Simulation summary

According to DFT-PBEsol, wurtzite AlN co-doped with Be (12.5% of cation sites) and Ge (12.5% of cation sites) (cell and ions relaxed to zero stress, single Al₃₆Be₆Ge₆N₄₈ SQS cell) has a c-axis longitudinal acoustic velocity with piezoelectric stiffening of 10.14 km/s.
According to B2GP-PLYP-D3(BJ)//ωB97X-D3(BJ), the gas-phase dissociative ionization e⁻ + ZrCl2(NMe2)2 → ZrCl2(NMe2)⁺ + NMe2 + 2 e⁻ (remark: not checked against measurements) has a 0 K thermochemical limit for the reaction of 10.67 eV.
At the r2SCAN+rVV10 level, the reaction TiCl3* → TiCl2* + Cl* (further dissociation; following TiCl4 → TiCl3* + Cl*; the grafted Ti is bonded to three Mo of the surface) on uncovered Mo(110) surface (A = 1.12 nm² per surface cell) (remark: not checked against measurements) shows an activation energy Ea of 0.03 eV and a barrier for the reverse reaction of 0.07 eV.
According to detailed balance with unit sticking on r2SCAN+rVV10//rev-vdW-DF2, cyclo[C(CH₂CH₃)(SiI₃)CHCHCHCH]/CsCl-type RuSi(110) (Ru/Si termination) (remark: the same calculation in rev-vdW-DF2 missed its lab check on binding energies) has a log10(kd/s⁻¹) for desorption at 200 °C of 2.7, a log10(kd/s⁻¹) for desorption at 300 °C of 5.4 and a log10(kd/s⁻¹) for desorption at 400 °C of 7.2.